First-principles data

Formula  Symmetry  Functional  Calculated band gap [eV]
Mg$_{3}$SSe$_{2}$  P3m1  GW (G0W0@PBE)  3.9